DFT results

At the DFT (PBEsol) level, Na2YAgI2Br4 [P1] shows a transverse sound velocity vt of the polycrystalline aggregate of 1.191 km s⁻¹ and a Debye temperature derived from elastic moduli of 124.7 K.
At the DFT (PBEsol) level, Al3InS4Se2 [Cm] shows a transverse sound velocity vt of the polycrystalline aggregate of 2.271 km s⁻¹ and a Debye temperature derived from elastic moduli of 254.7 K.
At the hybrid DFT (HSE06) level, ReNiB2 [Amm2] shows a transverse sound velocity vt of the polycrystalline aggregate of 3.403 km s⁻¹ and a Debye temperature derived from elastic moduli of 545.8 K.
At the MACE-MPA-0 (machine-learned potential) level, Fe6Al3VSi2 [Cmmm] shows a transverse sound velocity vt of the polycrystalline aggregate of 4.315 km s⁻¹ and a Debye temperature derived from elastic moduli of 637.8 K.
At the DFT (r2SCAN) level, Ba2MgAl2As4 [C2/m] shows a transverse sound velocity vt of the polycrystalline aggregate of 2.442 km s⁻¹ and a Debye temperature derived from elastic moduli of 273.8 K.
According to PET-OMat-S (machine-learned potential), La4NiPt3Zn2 [Cm] has a transverse sound velocity vt of the polycrystalline aggregate of 1.543 km s⁻¹ and a Debye temperature derived from elastic moduli of 183.4 K.
According to HSE12s, ordered MgSb1.5As0.5 [C2] has a transverse sound velocity vt of the polycrystalline aggregate of 1.921 km s⁻¹ and a Debye temperature derived from elastic moduli of 207.2 K.
According to PBEsol+D4, Al2NP [P-4m2] has a transverse sound velocity vt of the polycrystalline aggregate of 4.670 km s⁻¹ and a Debye temperature derived from elastic moduli of 637.4 K.
According to MACE-MPA-0 (machine-learned potential), Y2ScCu3O6 [C2/m] has a transverse sound velocity vt of the polycrystalline aggregate of 2.872 km s⁻¹ and a Debye temperature derived from elastic moduli of 390.4 K.
At the DFT (PBEsol) level, ZnHfN2 [I41/amd] shows a transverse sound velocity vt of the polycrystalline aggregate of 3.122 km s⁻¹ and a Debye temperature derived from elastic moduli of 462.9 K.
At the PET-OMat-S (machine-learned potential) level, ordered Hf1.5Zr0.5ZnN [Cm] shows a transverse sound velocity vt of the polycrystalline aggregate of 2.756 km s⁻¹ and a Debye temperature derived from elastic moduli of 363.1 K.
At the DFT (PBEsol) level, ScIn2N3 [Immm] shows a transverse sound velocity vt of the polycrystalline aggregate of 3.820 km s⁻¹ and a Debye temperature derived from elastic moduli of 550.1 K.
According to PET-OMAD-S (machine-learned potential), ordered Zr4Zn0.5Cd0.5Ga [P422] has a transverse sound velocity vt of the polycrystalline aggregate of 2.252 km s⁻¹ and a Debye temperature derived from elastic moduli of 276.5 K.
According to DFT (PBEsol), Sr2MgPbS4 [P2/m] has a transverse sound velocity vt of the polycrystalline aggregate of 2.673 km s⁻¹ and a Debye temperature derived from elastic moduli of 305.9 K.
At the HSEsol level, KGaSnSeS3 [P1] shows a transverse sound velocity vt of the polycrystalline aggregate of 1.728 km s⁻¹ and a Debye temperature derived from elastic moduli of 188.2 K.
At the DFT (PBEsol) level, Na2HPS4 [P1] shows a transverse sound velocity vt of the polycrystalline aggregate of 1.657 km s⁻¹ and a Debye temperature derived from elastic moduli of 196.6 K.
At the DFT (r2SCAN) level, CdIn2GeSb2As2 [Fmm2] shows a transverse sound velocity vt of the polycrystalline aggregate of 2.116 km s⁻¹ and a Debye temperature derived from elastic moduli of 226.0 K.
At the DFT (PBEsol) level, Ga2Al5N7 [R3m] shows a transverse sound velocity vt of the polycrystalline aggregate of 5.275 km s⁻¹ and a Debye temperature derived from elastic moduli of 790.8 K.
According to DFT (PBEsol), Rb3LuBr4Cl2 [P-1] has a transverse sound velocity vt of the polycrystalline aggregate of 1.202 km s⁻¹ and a Debye temperature derived from elastic moduli of 120.6 K.
At the DFT (PBEsol) level, ordered AlAs0.25Sb0.75 [Pmm2] shows a transverse sound velocity vt of the polycrystalline aggregate of 2.740 km s⁻¹ and a Debye temperature derived from elastic moduli of 300.8 K.
At the DFT (LDA) level, manganese disilicide [P4/mmm] shows a transverse sound velocity vt of the polycrystalline aggregate of 4.861 km s⁻¹ and a Debye temperature derived from elastic moduli of 692.4 K.
According to PET-OMat-S (machine-learned potential), ordered Hf0.25Zr0.25Ti0.5NiGe [Pm] has a transverse sound velocity vt of the polycrystalline aggregate of 3.211 km s⁻¹ and a Debye temperature derived from elastic moduli of 421.6 K.
According to hybrid DFT (HSE06), ordered Ga0.25Sc0.5Al0.25N [Pmmm] has a transverse sound velocity vt of the polycrystalline aggregate of 5.823 km s⁻¹ and a Debye temperature derived from elastic moduli of 883.3 K.
According to DFT (PBEsol), Cd5BeS4Se2 [Pmm2] has a transverse sound velocity vt of the polycrystalline aggregate of 1.994 km s⁻¹ and a Debye temperature derived from elastic moduli of 232.4 K.